r2SCAN meta-GGA gives a Na-on-Ca substitution (NaCa) in orthorhombic CaO₄Sc₂ (space group Cmcm) (sublattice concentration 1/6) an energy of substitution of 4.98 eV.

MACE-MPA-0 (machine-learned potential) gives tetragonal FeHf₂In (space group P4/mmm) a compression modulus of 112 GPa.

r2SCAN meta-GGA gives an Au-on-Al substitution (AuAl) in hexagonal AlC₂Ti₃ (space group P6₃/mmc) (Au doping level: 25%) a density of electronic states g(E) within roughly 0.4 eV on either side of the Fermi level of 0.353 states/eV per atom.

r2SCAN meta-GGA gives orthorhombic AlIn₂N₄Sc (space group Amm2) a unit-cell parameter a of 3.396 Å, a lattice parameter b of 6.872 Å and a lattice parameter c of 9.515 Å.

PBEsol+DMFT predicts that monoclinic Br₂Cl₂LiMnNa (space group Pm) has a calculated energy band gap of 4.77 eV.

r2SCAN meta-GGA gives Si substituting for O in rock-salt BaO (space group Fm-3m) (12.5% Si) a unit-cell parameter a of 5.707 Å, an average distance from the dopant site to its 6 nearest neighbors of 3.031 Å and a per-atom volume change ΔV/V_0 of 9.084 %.

HSE06 hybrid DFT predicts that a (110)-oriented film of AuLa₃Zn₂ (thickness ≈ 8 Å) has a calculated energy band gap of 0.00 eV.

TM predicts that a (110)-oriented film of Au₂NiZn (approx. thickness 8 Å, Ag instead of the outermost Au) has a calculated energy band gap of 0.00 eV.

PET-OMat-S (machine-learned potential) predicts that cubic AlMnNiRh (space group F4̄3m) has an atomic volume of 13.0 Å^3/atom.

r2SCAN meta-GGA gives the trigonal Ga₂Mn₂Si(0001) surface (space group P3̄m1) (10.0 Å thick layer) an E_vac − E_F of 4.35 eV.

DFT (PBEsol) predicts that Mn4Al3Zn (space group Im-3m) (remark: doubtful: the cell and its end members may not have kept one structure) has a ΔE_mix vs. Pm3̄m MnAl and Pm3̄m MnZn of 5.343 meV per atom.

r2SCAN meta-GGA gives the (11-20) surface of SnHgS2 (space group P-3m1) (3.6 Å film) an average nearest-neighbor distance of 2.624 Å, an extent of the slab's atomic coordinates along the surface normal of 2.553 Å and a minimum nearest-neighbour distance of 2.412 Å.

r2SCAN meta-GGA predicts that monoclinic As₅Bi₃Se₁₂ (space group Pm) has a calculated energy band gap of 0.76 eV.

r²SCAN+SOC predicts that orthorhombic PPd₂Sn (space group Pnma) has a density of electronic states g(E) within roughly 0.4 eV on either side of the Fermi level of 0.287 states/eV per atom.

BEEF-vdW predicts that a Sb-on-Sn substitution (SbSn) in hexagonal CaNi₄Sn₂Sr (space group P6̄m2) (sublattice concentration 1/8) has a density of electronic states g(E) within roughly 0.4 eV on either side of the Fermi level of 0.646 states/eV per atom.

PET-OMat-S (machine-learned potential) gives tetragonal Br₆Cs₂DyLi (space group P4/mmm) an elastic tensor component C44 of 9.80 GPa, a max. Γ phonon freq. (computed cell) of 185.6 1/cm, a Voigt-Reuss-Hill Poisson ratio ν_VRH of 0.255, a polycrystalline P-wave velocity of 2.535 km/s, a speed of sound (shear waves, polycrystal) of 1.454 km/s and a θ_D^el of 145.7 K.

HSE06 hybrid DFT gives a Bi-on-Te substitution (BiTe) in monoclinic F₆GeTe₂Zn₃ (space group C2) (Bi doping level: 12.5%) a calculated HOMO-LUMO gap of 0.872 eV, a net spin magnetic moment per cell of 1 μB and a maximum local spin moment of 0.289 μB.

TM predicts that trigonal Co₂Cu₉Sb (space group P3̄m1) (remark: not the ground state) has a magnetic moment per atom of 0.30 μ_B/atom.

DFT-LDA predicts that the (010) surface of Sc3Co2Si4 (space group C2/m) (5.8 Å film) (remark: doubtful: it includes the strain energy of another functional's geometry) has a surface energy per unit area of 2.30 J/m2.

HSE06+BSE predicts that Na2TlPO4 (space group I-42m) has a ground-state direct-exciton binding energy of 0.717 eV, an energy of the first bright exciton of 4.056 eV and an index of refraction n at a wavelength of 589 nm accounting for electron-hole attraction of 2.023.

HSE06 hybrid DFT predicts that an I-on-Se substitution (ISe) (site 1 of 2) in orthorhombic Pb₄SSe₃ (space group Cmmm) (sublattice concentration 1/12) has a calculated HOMO-LUMO gap of 0.000 eV.

HSE06 hybrid DFT predicts that a neutral Ag interstitial in Au3Ag2 (space group I4/mmm) (25-atom cell) has a density of electronic states g(E) within roughly 0.4 eV on either side of the Fermi level of 0.211 states/eV per atom.

rVV10 predicts that a sheet of MnGeS4 (space group C2/m) (1 layer) has a magnetic moment per atom of 0.47 μ_B/atom.

DFT-LDA predicts that a neutral O vacancy (site 2 of 3) in RbSO2H (space group C2/m) (40-atom cell, from the pure elements) (remark: doubtful: it includes the strain energy of another functional's geometry) has a ΔE_f of 3.05 eV.